DD-RSH-CAM gives K$_{2}$Dy$_{4}$Cu$_{4}$S$_{9}$ (space group No. 12) (remark: 4f levels left out) a computed excess of the smallest direct bandgap over the fundamental bandgap at the DD-RSH-CAM level of 0.26 eV.
DFT-r2SCAN gives Mg6Ni13Rh3Si7 (space group R3m) a B$_{0}$ of 167 GPa.
DFT-r2SCAN predicts that GaB$_{31}$N$_{32}$ (space group No. 215) has a formation energy of -1.25 eV atom⁻¹.
DFT-HSE06 gives SmHfTaO$_{6}$ (space group No. 19) a ρ of 8.72 g/cm3 and an E$_{compound}$ − E$_{competing}$ phases of 14 meV/atom.